formula & system & method & calculated VBM–CBM gap [eV] & observed \\
\hline
2H-tungsten diselenide & geometry: r2SCAN-rVV10 & HSE06 with spin-orbit coupling & 1.41 & band gap 1.2 eV (layer-type) \\